Computed values

When CH₄N₂O (Pnma) is calculated with HSE06+D3, the volume is 8.2 Å³ per atom. When Ni₃Cu₃Ga₂ (Pmmm) (+3% biaxial strain parallel to (010)) is calculated with PBEsol, the volume is 11.6 Å³ per atom. When CsBe4As3 (P4/mmm) is calculated with PBEsol, the volume is 18.3 Å³ per atom. We ran r2SCAN on Ag₂CuSn (Fm3̄m) (at 4 gigapascals) and found that its volume is 16.8 Å³ per atom.